Simulation summary

crystal  space group  system  functional  remark  theoretical energy band gap [eV]
trigonal Al$_4$Se$_3$S  P3m1, no. 156  -  HSE  -  1.84
Li4TaCo3O8  R-3m  -  HSE  doubtful: the gap is so narrow that the bands may be crossed or inverted  0.13
WMn  Cmmm  +3.38% shear strain between [100] and [001]  LDA  -  0.00
rhombohedral NiAl$_6$  R-3m, no. 166  ε$_{biax}$ = -1.2% in the (0001) plane  GGA-PBEsol  -  0.00
tetragonal Zn$_4$GeSi$_3$As$_8$  P-4, no. 81  -  HSE06@PBE  -  1.49
Pb$_2$SSe  -  atomically thin sheet  HSE06@PBE  -  1.76
orthorhombic Li2HgGeO4  C222_1  uniaxial strain ε = -1.5% along [010]  HSE06@PBE  -  3.04
K2NiF4-type dicalcium germanate  -  at 5 GPa  HSE03  -  5.14
orthorhombic MgSnO$_2$  Pmm2, no. 25  -  LDA  -  1.31
Pb2SnTiO6  P4/mmm  -  HSE  -  3.03
YCo6Ge6  P6/mmm  on the lattice of ScCo6Ge6  r²SCAN  -  0.00
cubic ZrRu  Pm-3m, no. 221  fixed TiRu cell  GGA-PBEsol  -  0.00